When the (101) face of Hf2PdH2 (I4/mmm) (12.2 Å film) is calculated with DFT (r2SCAN), the WF is 3.69 eV.

We ran WC on zinc incorporated on the nickel sublattice (5-fold site) in Sr2MnNi3Ge4 (C222) (1 in 9) (remark: doubtful: it includes the strain energy of another functional's geometry) and found that its substitutional energy is 0.41 eV.

We ran optB88-vdW on Ag2HgO4 (I4_1/a) (remark: doubtful: it includes the strain energy of another functional's geometry) and found that its heat of formation is -0.36 eV/atom.

When titanium incorporated on the indium sublattice in ordered In0.2Al0.8P0.4As0.6 (I-4m2) (1 in 5) is calculated with evGW0@r2SCAN, the calculated energy gap between occupied and unoccupied states is 0.553 eV.